Simulation summary

Within transition-state theory on r²SCAN+rVV10, the reaction Ru(EtCp)(NC4H4) → C11H12NRu* + H* (by C-H scission; Ru(EtCp)(NC4H4) = (ethylcyclopentadienyl)(pyrrolyl)ruthenium) at a full inhibitor layer of butanethiol (bound by BuSH → C4H9S* + ½ H2; 5.7 per nm²), less one molecule per cell, on clean (0001) surface of ruthenium (10 Pa gas pressure, 1.57 nm² cell) (remark: not checked against measurements; an unconfirmed saddle; assumes that the H is carried off; with estimated vibrations) is found to have a log10 of the net rate per site in s⁻¹ at 150 °C, ignoring competing reactions of -6.9, a log10 of the net rate per site in s⁻¹ at 250 °C, ignoring competing reactions of -5.9 and a log10 of the net rate per site in s⁻¹ at 350 °C, ignoring competing reactions of -5.1.
The reaction Ru(EtCp)2 → C14H17Ru* + H* (by C-H scission; Ru(EtCp)2 = bis(ethylcyclopentadienyl)ruthenium) at a full inhibitor layer of diethyl sulfide (bound by Et2S → C4H9S* + ½ H2; 2.7 per nm²), less one molecule per cell, on bare Cu(111) (1.48 nm² cell, gas at 10 Pa) was studied in transition-state theory on r²SCAN+rVV10 (remark: not checked against measurements; assumes that the H is carried off; the inhibitors move aside, over an unknown barrier; with estimated vibrations), where its log10 of the net rate per site in s⁻¹ at 150 °C, ignoring competing reactions equals -2.2, its log10 of the net rate per site in s⁻¹ at 250 °C, ignoring competing reactions equals -1.9 and its log10 of the net rate per site in s⁻¹ at 350 °C, ignoring competing reactions equals -1.6.
Within transition-state theory on r²SCAN+rVV10, the reaction MoCl5 → MoCl4* + Cl* at a full inhibitor layer of thiophene (bound by thiophene → C4H4S*; 2.7 per nm²) on clean (110) surface of tungsten (10 Pa gas pressure, 1.48 nm² cell) (remark: not checked against measurements; from a constrained structure, not a true saddle; the adsorbed precursor is ionized, so this holds only at about one per cell; the product can fall back, so it assumes a further step that takes 1 s; with estimated vibrations) is found to have a log10 of the net rate per site in s⁻¹ at 250 °C, ignoring competing reactions of 0.3, a log10 of the net rate per site in s⁻¹ at 400 °C, ignoring competing reactions of 0.0 and a log10 of the net rate per site in s⁻¹ at 550 °C, ignoring competing reactions of -2.0.
The reaction OH* + Si(nBu)(OH)3 → C4H11O3Si* + H2O (Si(nBu)(OH)3 = butyltrihydroxysilane) on methylated a-SiO2 representing SiOCH, with surface densities of 2.8 nm⁻² for Si-CH3 and 1.4 nm⁻² for OH (10 Pa gas pressure, 1.45 nm² cell) was studied in transition-state theory on ωB97M-V//r²SCAN+rVV10 (remark: r2SCAN+rVV10 missed its lab check on sticking probabilities; one patch of a glass that a learned potential made; the slab may have a lower form; with estimated vibrations), where its log10 of the net rate per site in s⁻¹ at 150 °C, ignoring competing reactions equals -7.7, its log10 of the net rate per site in s⁻¹ at 250 °C, ignoring competing reactions equals -6.9, its log10 of the net rate per site in s⁻¹ at 350 °C, ignoring competing reactions equals -6.3 and its log10 of the net rate per site in s⁻¹ at 450 °C, ignoring competing reactions equals -5.8.
The reaction [C6H5O]* + MoCl5 → Cl* + [C6H5O]MoCl4 at a full inhibitor layer of phenol (bound by phenol + OH* → C6H5O* + H2O; 3.6 per nm²) on a-Al2O3 (7.2 OH/nm²) (10 Pa gas pressure, 1.11 nm² cell) was studied in transition-state theory on r²SCAN+rVV10 (remark: not checked against measurements; from a constrained structure, not a true saddle; one patch of a glass that a learned potential made; the constraint may raise the top; the products lie above the transition state; the slab has a lower form; with estimated vibrations), where its log10 of the net rate per site in s⁻¹ at 250 °C, ignoring competing reactions equals -5.2, its log10 of the net rate per site in s⁻¹ at 400 °C, ignoring competing reactions equals -4.6 and its log10 of the net rate per site in s⁻¹ at 550 °C, ignoring competing reactions equals -4.2.
The reaction Mo(CO)6 → Mo(CO)5* + CO* at a full inhibitor layer of butanal (bound by butanal → C4H7O* + ½ H2; 5.9 per nm²), less one molecule per cell, on bare Mo(110) (1.54 nm² cell, gas at 10 Pa) was studied in transition-state theory on rev-vdW-DF2//r²SCAN+rVV10 (remark: not checked against measurements; with estimated vibrations), where its log10 of the net rate per site in s⁻¹ at 150 °C, ignoring competing reactions equals -22.4, its log10 of the net rate per site in s⁻¹ at 250 °C, ignoring competing reactions equals -18.8 and its log10 of the net rate per site in s⁻¹ at 350 °C, ignoring competing reactions equals -16.3.
The reaction PhCOOH → C7H5O2* + H* (by O-H scission, opening one of the surface's Si-N bonds; PhCOOH = benzoic acid) on NH2/NH-terminated amorphous Si3N4 (4.3 NH2/nm², 4.3 NH/nm²) (10 Pa gas pressure, 1.16 nm² cell) was studied in transition-state theory on HSE06-D3(BJ)//r²SCAN+rVV10 (remark: r2SCAN+rVV10 missed its lab check on sticking probabilities; its edge-sharing tetrahedra may be unusually reactive; one patch of a glass that a learned potential made; the product can fall back, so it assumes a further step that takes 1 s; the saddle covers only part of the step; the slab has a lower form; with estimated vibrations), where its log10 of the net rate per site in s⁻¹ at 150 °C, ignoring competing reactions equals 0.3, its log10 of the net rate per site in s⁻¹ at 250 °C, ignoring competing reactions equals -2.2, its log10 of the net rate per site in s⁻¹ at 350 °C, ignoring competing reactions equals -4.1 and its log10 of the net rate per site in s⁻¹ at 450 °C, ignoring competing reactions equals -5.5.
Within transition-state theory on r²SCAN+rVV10, the reaction SiMe2(tBu)(NMe2) → C8H20NSi* + H* (by C-H scission, on the surface's metal atoms; SiMe2(tBu)(NMe2) = (tert-butyl)(dimethylamino)dimethylsilane) on TiN(100) (clean surface) (10 Pa gas pressure, 1.16 nm² cell) (remark: this method missed its lab check on sticking probabilities; assumes that the H is carried off; with estimated vibrations) is found to have a log10 of the net rate per site in s⁻¹ at 150 °C, ignoring competing reactions of -10.6, a log10 of the net rate per site in s⁻¹ at 250 °C, ignoring competing reactions of -9.2, a log10 of the net rate per site in s⁻¹ at 350 °C, ignoring competing reactions of -8.1 and a log10 of the net rate per site in s⁻¹ at 450 °C, ignoring competing reactions of -7.4.
Within transition-state theory on HSE06-D3(BJ)//r²SCAN+rVV10, the reaction [C6H5S]* + HfCl4 → Cl* + [C6H5S]HfCl3 at a full inhibitor layer of benzenethiol (bound by PhSH + OH* → C6H5S* + H2O; 4.2 per nm²), less one molecule per cell, on a-HfO2 (6.7 OH/nm²) (10 Pa gas pressure, 1.19 nm² cell) (remark: not checked against measurements; from a constrained structure, not a true saddle; in the adsorbed product the ligand only bridges to the surface; one patch of a glass that a learned potential made; the products lie above the transition state; with estimated vibrations) is found to have a log10 of the net rate per site in s⁻¹ at 150 °C, ignoring competing reactions of -0.4, a log10 of the net rate per site in s⁻¹ at 250 °C, ignoring competing reactions of 3.0 and a log10 of the net rate per site in s⁻¹ at 350 °C, ignoring competing reactions of 3.4.
The reaction [C4H9S]* + HfCl4 → Cl* + [C4H9S]HfCl3 at a full inhibitor layer of butanethiol (bound by BuSH → C4H9S* + H*; 5.1 per nm²) on clean C54-TiSi2(001) (10 Pa gas pressure, 1.57 nm² cell) was studied in transition-state theory on optB88-vdW//r²SCAN+rVV10 (remark: not checked against measurements; a higher saddle may lie on the way; from a constrained structure, not a true saddle; other bonds change too; the slab has a lower form; with estimated vibrations), where its log10 of the net rate per site in s⁻¹ at 150 °C, ignoring competing reactions equals -26.8, its log10 of the net rate per site in s⁻¹ at 250 °C, ignoring competing reactions equals -21.9 and its log10 of the net rate per site in s⁻¹ at 350 °C, ignoring competing reactions equals -18.4.